Within HSE06 ΔSCF on r2SCAN geometries, a Ga atom (with a share of the trapped electrons; neighbours O at 1.86, 1.87 and 1.90 Å; nearest metal Ga at 2.37 Å; 4.18 Å from the defect) at interstitial H (charge -1; as a hydroxyl; nearest metals Ga at 2.3 Å, Ga at 2.6 Å, In at 2.9 Å, Ga at 2.9 Å and Zn at 3.0 Å) in amorphous InGaZnO4 (cooled at 270 K/ps) (remark: not checked against measurements; a learned potential made the glass; metals trap two of the electrons, and in HSE06 such forms are almost never as stable as charge +1; includes a lasting rearrangement of the glass; without the cell's charged background, about 0.2 eV higher per unit of positive charge) is found to have a core-level Ga 2p binding-energy shift (relative to its element's mean in the defect-free film) of -0.49 eV.